Calculated properties

Task: estimate the r2SCAN on r2SCAN+rVV10 geometries result for V-substituted 2H-MoTe<sub>2</sub> (P63/mmc, 12.5% of the Mo sublattice, 1.6×10²¹ dopants/cm³) (bulk layered crystal, periodic array of neutral dopants, at the undoped r2SCAN+rVV10 lattice, no spin-orbit coupling) (remark: the same calculation in HSE06 missed its lab check; the band is ill-defined at some k-points; the mass is rough, as the band is strongly mixed; the sampled k-points may miss some valleys).
Answer: optical m* for p-type carriers 1.63 m₀ and unscreened Drude plasma energy 1.17 eV

Task: estimate the TASK on r2SCAN geometries result for AlAs (F-43m) with Mg replacing 3.12% of the Al atoms (6.8×10²⁰ cm⁻³) (periodic array of neutral dopants, at the undoped r2SCAN lattice, no spin-orbit coupling) (remark: the same calculation in HSE06 missed its lab check).
Answer: optical m* for p-type carriers 0.588 m₀ and unscreened Drude plasma energy 1.26 eV

Task: estimate the LAK on r2SCAN geometries result for BAs (space group F-43m) doped with C to 2.3×10²¹ cm⁻³ (6.25% substitution of As) (periodic array of neutral dopants, at the undoped r2SCAN lattice, no spin-orbit coupling) (remark: the same calculation in HSE06 missed its lab check).
Answer: optical m* for p-type carriers 0.397 m₀ and unscreened Drude plasma energy 2.81 eV